Computed values

HSE06 hybrid DFT run on InGeSe₃ in R3̄, rhombohedral finished: theoretical energy band gap = 1.27 eV
HSE06 hybrid DFT run on VOBr in Pmmn finished: theoretical energy band gap = 2.80 eV
r2SCAN meta-GGA run on Ce₂MgSi₂ in P4/mbm, tetragonal finished: theoretical energy band gap = 0.00 eV
r2SCAN meta-GGA run on Sr₃Ga₂O₆ in P1, triclinic finished: theoretical energy band gap = 3.50 eV
HSE06 hybrid DFT run on Au₂SiO₃ in P2₁2₁2₁, orthorhombic finished: theoretical energy band gap = 1.73 eV
r²SCANh run on Cu₂HgIn₂S₅ in Cm, monoclinic finished: theoretical energy band gap = 0.62 eV
HSEsol run on Cu₄Hg₈Ga₃RhS₁₆ in C2, monoclinic finished: theoretical energy band gap = 0.22 eV
HSE06 hybrid DFT run on Cu₃ScSe₃ in R3̄, rhombohedral finished: theoretical energy band gap = 1.67 eV
HSE06 hybrid DFT run on GeTe₃ in Pmm2, orthorhombic finished: theoretical energy band gap = 0.00 eV
HSE06 hybrid DFT run on Sr₃TeO₄I₂ in Amm2, orthorhombic finished: theoretical energy band gap = 4.25 eV
HSE06 hybrid DFT run on skutterudite CoAs₃ finished: theoretical energy band gap = 0.61 eV [expt.: band gap = 0.25 eV (skutterudite, approximate)]
r2SCAN meta-GGA run on MgV₂Ga₄ in I4/mmm, tetragonal finished: theoretical energy band gap = 0.00 eV